First-principles data

With TM, we obtain for an ultrathin sheet of orthorhombic InSbSe3 (Cmc21) (1 monolayer) a reciprocal of the direction-averaged inverse hole effective mass of 0.331 m_e.

Calculations on tetragonal Pt3Cu (P4/mmm) with DFT (PBEsol) yield an enthalpy of formation of -0.1 eV per atom.

With TM, we obtain for orthorhombic SrScCuSeTe2 (Cmcm) an electron effective mass m* of 0.53 m_e.

Calculations on hexagonal Y2IrGa3 (P63/mmc) with hybrid DFT (HSE06) (remark: doubtful: it includes the strain energy of another functional's geometry) yield an enthalpy of formation of -0.9 eV per atom.

Calculations on a sheet of ZrVS2Se2 (P2/m) (1 layer) with rev-vdW-DF2 yield an electron work function of 5.7 eV.

Calculations on the (110) surface plane of tetragonal Y2ScCu3 (P4/mmm) (thickness t = 9.5 Å) with hybrid DFT (HSE06) yield a mean density of states in a window of roughly ±0.2 eV centred on EF of 0.722 states/eV per atom.

With PET-OMat-S (machine-learned potential), we obtain for cubic Ta4Pt4Al3In (P-43m) a bulk elastic modulus of 169 GPa.

With DFT (r2SCAN), we obtain for the (001) surface plane of monoclinic Ti4W (P21/m) (thickness t = 13.8 Å) a mean nearest-neighbour distance of 2.622 Å, an extent of the slab's atomic coordinates along the surface normal of 12.49 Å and a shortest interatomic distance of 2.496 Å.

Calculations on a sheet of HfPt4S2Se8 (Cm) (1 layer) with DFT-LDA yield an IP of 5.6 eV.

With DFT (r2SCAN), we obtain for Hg at the In position (next to 6 Cu and 6 In) in monoclinic CuIn (C2/m) (substitution level 1/15) a lattice parameter a of 12.73 Å, a unit-cell edge length b of 4.425 Å, a c of 7.363 Å, a ⟨d⟩ from the doped site to its 12 NNs of 2.925 Å and a change in cell volume per atom of -0.355 %.

In experiments on undoped Te2Br (phase not stated), the optical gap is 0.6 eV (powder, diffuse reflectance). With HSE06+D3(BJ), we obtain for P at the Te position (site 1 of 4) in orthorhombic Te2Br (Pnma) (substitution level 1/32) a calculated largest eigenvalue gap in the neighborhood of the Fermi level of 0.223 eV and a calculated ε(lowest unoccupied) − ε(highest occupied) of 0.000 eV.

With DFT (r2SCAN), we obtain for Ga substituting for Pt (site 2 of 5) in Pt5Cu7 (P3m1) (20% Ga) a lattice parameter a of 2.693 Å, a c of 25.38 Å, a ⟨d⟩ from the doped site to its 12 NNs of 2.636 Å and a change in cell volume per atom of -0.407 %.